Crystal  Symmetry  Method  Result
O6 Sc1 Ta1 Zr1  P4_2nm  DFT (r2SCAN)  mean Bader charge (Sc) 2.15 e; mean Bader charge (Zr) 2.71 e; mean Bader charge (Ta) 3.06 e; mean Bader charge (O) -1.32 e
Ag1 Sb1 Sr2  Amm2  r2SCAN+rVV10  mean Bader charge (Sr) 1.36 e; mean Bader charge (Ag) -1.10 e; mean Bader charge (Sb) -1.62 e
Ba1 Cu1 Ge2 Si1 Sr1  Fmmm  DFT (r2SCAN)  mean Bader charge (Ba) 1.23 e; mean Bader charge (Sr) 1.38 e; mean Bader charge (Cu) -0.33 e; mean Bader charge (Ge) -0.82 e; mean Bader charge (Si) -0.64 e
N1 S5 Y5  C2/m  DFT (r2SCAN)  mean Bader charge (Y) 1.88 e; mean Bader charge (N) -2.05 e; mean Bader charge (S) -1.47 e